Simulation summary

When HfTiV₂O₈ (#3) (at p = 3 GPa) is calculated with PBEsol, the distance from vanadium to the furthest atom in its first coordination sphere is 1.962 angstrom and the relative change in volume ΔV/V0 is -1.585 %.
We ran PBEsol on V₂SeS (#12) (uniaxial strain ε = -0.75% along [010]) and found that its distance from vanadium to the furthest atom in its first coordination sphere is 2.741 angstrom and its average transverse strain is 0.180 %.
When VWC (#31) (uniaxial strain ε = -1.6% along [100]) is calculated with PBE, the distance from vanadium to the furthest atom in its first coordination sphere is 2.062 angstrom and the average transverse strain is 0.445 %.
When Te₂V₂O₉ (#43) is calculated with PBE, the distance from vanadium to the furthest atom in its first coordination sphere is 2.091 angstrom.
When WTiV₂O₈ (#12) (uniaxial strain ε = +3% along [100]) is calculated with PBE, the distance from vanadium to the furthest atom in its first coordination sphere is 2.029 angstrom and the average transverse strain is -1.120 %.
We ran PBE+D3(BJ) on Mo₂V₂S₇Se (#6) (uniaxial strain ε = -3% along [001]) and found that its distance from vanadium to the furthest atom in its first coordination sphere is 2.345 angstrom and its average transverse strain is 0.186 %.
When WVO₄ (#65) (uniaxial strain ε = -1.2% along [100]) is calculated with PBE, the distance from vanadium to the furthest atom in its first coordination sphere is 1.997 angstrom and the average transverse strain is 0.295 %.
We ran PBE on Ta3VO10 (Pm) (+1% biaxial strain in the (001) plane) and found that its distance from vanadium to the furthest atom in its first coordination sphere is 1.761 angstrom and its εzz (z normal to the (001) plane) is -0.821 %.
When VWN2 (Pmm2) (+0.8% biaxial strain in the (001) plane) is calculated with PBEsol, the distance from vanadium to the furthest atom in its first coordination sphere is 2.117 angstrom and the εzz (z normal to the (001) plane) is -0.432 %.
We ran r2SCAN on TiV₃O₈ (#8) ((001)-plane biaxial strain: -3.6%) and found that its distance from vanadium to the furthest atom in its first coordination sphere is 2.072 angstrom and its εzz (z normal to the (001) plane) is 4.611 %.
We ran r2SCAN on ZrTaVSi₆ (#3) (uniaxial strain ε = -0.75% along [010]) and found that its distance from vanadium to the furthest atom in its first coordination sphere is 2.858 angstrom and its average transverse strain is 0.125 %.
When a 2D sheet of divanadium pentoxide (biaxial strain ε∥ = +0.75%) is calculated with PBE (remark: doubtful: the result may have an error that comes from the set-up or the analysis), the distance from vanadium to the furthest atom in its first coordination sphere is 1.876 angstrom.